Calculated properties

1. cubic RhPdAs (#216): HSE06 (remark: doubtful: it includes the strain energy of another functional's geometry) enthalpy of formation -0.57 eV atom⁻¹
2. monoclinic PbBe2ZnSe4 (#6): HSE06 lowest zone-center optical phonon frequency (negative if imaginary) 38.71 cm-1
3. orthorhombic VPSe (#71): HSE06 (remark: doubtful) enthalpy of formation -0.68 eV atom⁻¹
4. LiBiTe2 (R-3m): PET-OMAD-S (machine-learned potential) bulk modulus 31 GPa
5. tetragonal GdSnN (#129): PBEsol enthalpy of formation -0.84 eV atom⁻¹
6. orthorhombic La2PdCu3 (#25): PET-OMat-S (machine-learned potential) enthalpy of formation -0.40 eV atom⁻¹
7. rhombohedral Y2In2GaN5 (#166), -1.5% biaxial strain parallel to (10-10): r2SCAN+SOC energy relative to the unstrained structure 5.492 meV/atom, mean biaxial stress (tension positive) -4.836 GPa
8. hexagonal NbRuIr (#194): MS-PBEl density of states within about 0.2 eV of the Fermi energy 0.539 states/eV per atom